Relaxed structures from a DFT study of the reaction O-In(acac)2* + H2O → O-In(OH)(acac)* + Hacac (co-reactant's ligand exchange; following O-H* + In(acac)3 → O-In(acac)2* + Hacac; the grafted In is bonded to one O and two OH of the surface) on hydroxylated β-Ga2O3(010), with 5.8 terminal OH and 5.8 bridging OH per nm²

They can include metastable forms and reference structures, such as a clean host or a free molecule. Learned potentials proposed many of the starting structures, and made any amorphous part.

A slab (C5Ga48H39InO91), relaxed in r2SCAN+rVV10 with the first 64 atoms held:
184
Lattice="11.595 0 0 -2.9132 11.8541 0 0 0 30" pbc="T T F"
H 0.086 2.013 6
H 5.876 2.017 6.003
H 3.481 5.823 6.08
H 9.279 5.826 6.08
H 0.776 6.104 6.14
H 6.575 6.106 6.142
H 3.143 9.469 6.338
H 8.938 9.467 6.337
O 2.661 6.245 6.366
O 8.458 6.245 6.366
O -0.102 5.953 6.536
O 5.697 5.956 6.538
O 2.764 10.25 6.752
O 8.56 10.249 6.75
O -0.211 1.915 6.909
O 5.583 1.913 6.912
H -0.789 7.461 7.334
H 5.008 7.463 7.335
H 4.661 0.448 7.402
H 10.461 0.448 7.402
H -1.98 11.414 7.382
H 3.818 11.414 7.382
H 4.384 3.201 7.571
H 10.173 3.206 7.567
Ga 0.117 4.928 8.009
Ga 5.914 4.929 8.009
Ga 2.827 6.977 7.999
Ga 8.624 6.977 8
O 1.466 0.061 8.066
O 7.262 0.062 8.067
O -1.32 7.886 8.054
O 4.476 7.888 8.054
O 1.3 11.826 8.138
O 7.098 11.827 8.137
O 1.547 3.789 8.156
O 7.344 3.789 8.156
O 4.306 3.982 8.152
O 10.102 3.982 8.155
O 1.374 8.075 8.206
O 7.172 8.075 8.206
Ga 1.709 9.922 8.244
Ga 7.506 9.922 8.244
Ga 1.116 1.959 8.26
Ga 6.912 1.959 8.261
Ga 2.921 4.041 9.534
Ga 8.717 4.042 9.535
Ga 4.236 1.048 9.644
Ga 10.034 1.049 9.644
O 2.686 2.036 9.598
O 8.483 2.036 9.598
O 0.06 5.902 9.586
O 5.857 5.903 9.587
O 2.857 5.961 9.554
O 8.654 5.961 9.554
Ga -0.03 7.827 9.558
Ga 5.768 7.827 9.558
O 0.17 9.834 9.603
O 5.967 9.835 9.604
Ga -1.381 10.825 9.586
Ga 4.416 10.825 9.586
O 2.834 9.941 9.747
O 8.632 9.941 9.747
O 0.026 1.931 9.768
O 5.823 1.93 9.769
O -1.282 7.876 11.046
O 4.501 7.887 11.048
O 7.336 3.848 11.136
O 1.538 3.857 11.132
O 4.143 3.986 11.051
O 9.938 3.974 11.07
Ga -0.05 4.84 11.078
Ga 5.763 4.839 11.072
Ga 2.902 6.993 11.081
Ga 8.698 7.01 11.063
O 1.334 8.005 11.14
O 7.127 8.013 11.129
O 4.274 0.046 11.188
O 10.073 0.048 11.183
Ga 1.327 1.872 11.219
Ga 7.126 1.876 11.215
Ga 1.554 9.991 11.209
Ga 7.348 9.991 11.205
O -1.398 11.818 11.152
O 4.398 11.816 11.152
Ga 2.958 4.05 12.556
Ga 8.776 4.046 12.615
O 0.043 5.88 12.596
O 5.824 5.903 12.573
O 2.837 5.979 12.621
O 8.615 5.962 12.572
Ga -0.096 7.801 12.565
Ga 5.67 7.819 12.566
O 0.109 9.801 12.648
O 5.902 9.801 12.635
Ga 4.345 1.07 12.728
Ga 10.147 1.073 12.717
O 0.159 1.94 12.739
O 5.967 1.912 12.736
O 2.761 2.055 12.654
O 8.568 2.057 12.654
O 2.719 9.925 12.736
O 8.524 9.951 12.725
Ga -1.458 10.813 12.703
Ga 4.328 10.803 12.698
O 4.243 3.963 13.996
O -1.376 7.871 14.012
O 9.984 4.052 14.12
Ga 0.009 4.869 14.129
Ga 5.827 4.868 14.089
Ga 8.662 6.947 14.105
O 4.45 7.892 14.111
O 7.127 7.973 14.09
O 10.086 0.041 14.234
Ga 7.23 1.878 14.227
O 1.586 3.891 14.178
O 7.394 3.911 14.163
Ga 2.867 6.995 14.161
O 1.277 7.942 14.171
Ga 1.455 9.951 14.217
Ga 7.275 9.993 14.203
O 4.287 0.033 14.257
Ga 1.39 1.894 14.257
O -1.426 11.829 14.255
O 4.367 11.802 14.252
Ga 3.152 3.974 15.492
O 5.654 5.93 15.548
Ga 5.821 7.814 15.487
Ga -0.281 7.852 15.535
O 5.836 1.995 15.603
O 2.78 2.139 15.636
O 8.569 2.115 15.608
O 0.081 5.957 15.638
O 0.073 9.704 15.595
O 5.875 9.702 15.566
O 0.029 1.963 15.675
Ga 8.791 4.022 15.696
O 2.792 5.852 15.651
O 8.599 5.987 15.681
O 2.76 9.837 15.721
O 8.56 9.913 15.733
Ga 4.243 1.041 15.807
Ga 10.01 1.03 15.801
Ga -1.377 10.807 15.8
Ga 4.407 10.759 15.78
H -0.105 2.785 16.191
H 6.133 2.575 16.321
H -0.43 5.466 16.33
H 9.123 6.496 16.363
H 2.228 10.218 16.449
H 8.018 10.332 16.444
H 3.081 6.245 16.501
O 10.314 4.05 16.868
O -1.336 7.579 17.045
O 4.217 3.987 17.105
O 7.331 4.06 17.166
O 4.468 0.084 17.328
O 6.486 7.552 17.273
O 7.284 11.841 17.272
H -1.788 8.371 17.352
O -1.203 11.537 17.44
In 5.782 5.481 17.549
O 4.489 11.444 17.454
H 6.399 11.684 17.645
H 0.92 0.179 17.687
H 0.666 11.748 17.681
H 3.633 11.819 17.704
H 3.906 3.366 17.771
H 10.103 4.141 17.8
H 7.551 3.437 17.866
H 6.375 8.297 17.87
O 3.911 6.648 17.976
H 1.852 8.085 18.294
H 3.117 9.302 18.495
C 2.667 8.408 18.942
C 3.722 7.349 19.021
O 5.932 5.387 19.648
H 2.278 8.683 19.92
C 4.462 7.199 20.208
C 5.458 6.254 20.468
H 4.198 7.855 21.025
C 6.067 6.194 21.838
H 7.135 6.408 21.76
H 5.976 5.177 22.222
H 5.606 6.891 22.534

A slab (C5Ga48H39InO91), relaxed in r2SCAN+rVV10 with the first 64 atoms held:
184
Lattice="11.595 0 0 -2.9132 11.8541 0 0 0 30" pbc="T T F"
H 0.086 2.013 6
H 5.876 2.017 6.003
H 3.481 5.823 6.08
H 9.279 5.826 6.08
H 0.776 6.104 6.14
H 6.575 6.106 6.142
H 3.143 9.469 6.338
H 8.938 9.467 6.337
O 2.661 6.245 6.366
O 8.458 6.245 6.366
O -0.102 5.953 6.536
O 5.697 5.956 6.538
O 8.56 10.249 6.75
O 2.764 10.25 6.752
O -0.211 1.915 6.909
O 5.583 1.913 6.912
H -0.789 7.461 7.334
H 5.008 7.463 7.335
H 4.661 0.448 7.402
H 10.461 0.448 7.402
H -1.98 11.414 7.382
H 3.818 11.414 7.382
H 4.384 3.201 7.571
H 10.173 3.206 7.567
Ga 0.117 4.928 8.009
Ga 5.914 4.929 8.009
Ga 2.827 6.977 7.999
Ga 8.624 6.977 8
O 1.466 0.061 8.066
O 7.262 0.062 8.067
O -1.32 7.886 8.054
O 4.476 7.888 8.054
O 1.3 11.826 8.138
O 7.098 11.827 8.137
O 1.547 3.789 8.156
O 7.344 3.789 8.156
O 4.306 3.982 8.152
O 10.102 3.982 8.155
O 1.374 8.075 8.206
O 7.172 8.075 8.206
Ga 1.709 9.922 8.244
Ga 7.506 9.922 8.244
Ga 1.116 1.959 8.26
Ga 6.912 1.959 8.261
Ga 2.921 4.041 9.534
Ga 8.717 4.042 9.535
Ga 4.236 1.048 9.644
Ga 10.034 1.049 9.644
O 2.686 2.036 9.598
O 8.483 2.036 9.598
O 0.06 5.902 9.586
O 5.857 5.903 9.587
O 2.857 5.961 9.554
O 8.654 5.961 9.554
Ga -0.03 7.827 9.558
Ga 5.768 7.827 9.558
O 0.17 9.834 9.603
O 5.967 9.835 9.604
Ga -1.381 10.825 9.586
Ga 4.416 10.825 9.586
O 2.834 9.941 9.747
O 8.632 9.941 9.747
O 0.026 1.931 9.768
O 5.823 1.93 9.769
O -1.289 7.88 11.041
O 1.543 3.85 11.138
O 7.338 3.847 11.129
O 4.15 3.979 11.051
O 9.948 3.972 11.05
Ga -0.037 4.837 11.07
Ga 5.763 4.846 11.077
Ga 2.905 7.001 11.073
Ga 8.695 7.008 11.069
O 4.51 7.883 11.056
O 1.332 8.011 11.138
O 7.129 8.015 11.143
O 4.275 0.044 11.185
O 10.072 0.046 11.184
Ga 1.328 1.872 11.221
Ga 7.126 1.872 11.21
Ga 1.548 9.988 11.207
Ga 7.347 9.988 11.215
O -1.397 11.819 11.154
O 4.391 11.817 11.151
O 8.573 2.049 12.65
Ga 2.986 4.047 12.568
Ga 8.781 4.044 12.566
O 0.049 5.894 12.575
O 5.837 5.894 12.583
O 2.835 5.971 12.6
O 8.617 5.958 12.58
Ga -0.119 7.812 12.565
Ga 5.668 7.815 12.603
O 0.09 9.808 12.649
O 5.895 9.809 12.647
Ga 4.346 1.062 12.723
Ga 10.154 1.06 12.725
O 0.173 1.916 12.748
O 5.959 1.924 12.735
O 2.77 2.055 12.659
O 2.705 9.935 12.741
O 8.507 9.97 12.749
Ga -1.475 10.827 12.714
Ga 4.32 10.801 12.695
O 4.276 3.951 14.016
O 10.077 3.991 14.021
O -1.42 7.853 14.004
O 7.434 3.894 14.141
Ga 0.067 4.89 14.099
Ga 5.859 4.866 14.108
Ga 2.847 7.01 14.124
Ga 8.594 6.953 14.121
O 4.433 7.893 14.095
O 7.078 7.986 14.136
Ga 7.219 1.895 14.209
O 1.615 3.89 14.175
O 1.245 7.947 14.15
Ga 1.426 9.946 14.215
Ga 7.242 9.973 14.233
O 4.36 11.822 14.239
O 4.277 0.036 14.257
O 10.068 0.045 14.259
Ga 1.419 1.905 14.262
O -1.416 11.841 14.272
Ga 3.186 4.029 15.523
Ga 8.957 3.993 15.529
Ga -0.332 7.845 15.527
O 8.555 2.147 15.641
O 2.77 5.881 15.605
O 5.763 5.91 15.558
O 8.606 5.874 15.643
O 0.071 5.956 15.62
Ga 5.681 7.828 15.614
O 0.043 9.691 15.598
O 5.84 9.722 15.613
O 0.039 1.954 15.685
O 5.868 2.029 15.682
O 2.817 2.183 15.657
O 2.723 9.859 15.729
Ga 10.006 1.037 15.815
Ga 4.254 1.055 15.796
O 8.547 9.937 15.759
Ga -1.386 10.817 15.817
Ga 4.367 10.773 15.764
H -0.011 2.734 16.265
H -0.424 5.455 16.315
H 3.231 6.397 16.329
H 9.102 6.403 16.341
H 2.181 10.246 16.447
H 6.425 1.839 16.453
H 8.005 10.35 16.471
O 10.287 4.053 16.881
O 4.241 7.376 17.044
O -1.451 7.536 16.984
O 4.101 4.222 17.209
O 6.884 7.531 17.218
H 9.555 8.271 17.183
O 10.168 0.017 17.305
O 4.462 0.098 17.324
O 4.381 11.669 17.347
O -1.184 11.577 17.439
In 5.682 5.743 17.603
H 0.958 0.244 17.688
H 4.106 3.418 17.737
H 9.935 4.331 17.731
H 3.929 8.05 17.654
H 3.476 11.729 17.693
H 6.372 11.688 17.662
H 0.655 11.781 17.679
H 6.783 8.263 17.836
O 7.204 4.273 18.03
H 8.033 1.795 18.218
C 8.172 2.414 19.108
H 9.196 2.792 19.061
C 7.208 3.555 19.094
O 5.274 5.798 19.669
H 8.067 1.795 19.996
C 6.403 3.767 20.225
C 5.542 4.842 20.475
H 6.515 3.051 21.025
H 3.783 4.979 21.651
C 4.862 4.942 21.807
H 5.146 5.885 22.279
H 5.109 4.115 22.468
